As2Se3 (C2/m), W on As's site, on the 4i site with 6 Se neighbours at a mean 2.68 Å; r2SCAN+rVV10; nearest-neighbor W-Se distance (charge state +3) 2.35 Å; displacement of W from the lattice site in charge state +3 0.02 Å; nearest-neighbor W-Se distance (charge state +1) 2.53 Å; displacement of W from the lattice site in charge state +1 0.16 Å; nearest-neighbor W-Se distance (charge state 0) 2.37 Å; displacement of W from the lattice site in charge state 0 0.23 Å